Computed values

## cubic ZnS, Ge incorporated on the Zn sublattice
DD-RSH-CAM results
shortest Ge–S separation, defect charge -1: 2.48 Å
displacement of Ge from the lattice site in charge state -1: 0.94 Å